| Compound | Symmetry | System | Theory | IP [eV] |
|---|---|---|---|---|
| SnN₂Se₂ | #12 | (100) facet, Se-terminated, with N beneath, from the bulk band edges | HSE06 | 6.77 |
| tetragonal Pb₂CsCl₅ | #140 | (102) facet, Pb-terminated, with 2 Cl beneath, from the bulk band edges | HSE06 | 6.98 |
| AgAlTeS | I212121 | (101) surface, ending in Ag over S, from the bulk band edges | HSE06 | 5.89 |
| magnesium rhodium fluoride (MgRhF₆) | #148 | (0001) facet, terminated by 3 F, with Rh beneath, from the bulk band edges | HSE06 | 10.37 |